First-principles data

| Compound | Symmetry | System | Theory | Result |
|---|---|---|---|---|
| Sc2MnZrO6 | No. 146 | - | PET-OMat-S (machine-learned potential) | elastic stiffness constant C44 65.44 GPa; Hill-averaged Poisson ratio 0.315; vL (polycrystal) 7.391 km/s; transverse elastic wave velocity in the polycrystal 3.840 km/s; θD^el 554.3 K |
| Ga4BSbAs4 | No. 44 | - | PET-OMAD-S (machine-learned potential) | lowest q = 0 optical phonon frequency ν_opt (minus sign if imaginary) 53.45 cm⁻¹ |
| tantalum digermanide (TaGe2) | No. 70 | - | vdW-DF-cx | electronic density of states near the Fermi level (within about 0.4 eV) 0.432 states/eV per atom |
| Mn4Co8ZnIn3 | No. 221 | -0.5% biaxial strain in the (110) plane | HSE06 | computed band gap 0.00 eV |
| MoPt2Se6 | No. 12 | - | mTASK | electronic density of states near the Fermi level (within about 0.2 eV) 0.280 states/eV per atom; spin polarization near the Fermi level 65.24 %; largest local magnetic moment (spin contribution) 2.368 μ_B |
| Hf2PdSi2 | No. 12 | - | PBEsol | bulk modulus 173 GPa |
| NiAgAl3 | Cm | on the lattice of NiAgIr3 | PBEsol | computed band gap 0.00 eV |
| HgGaCl4 | P-1 | - | HSE06+D3(BJ) | computed minimum direct energy gap 3.833 eV |